Calculated properties

C14H15NO5 (P1); r2SCAN+rVV10; formation energy -0.35 eV per atom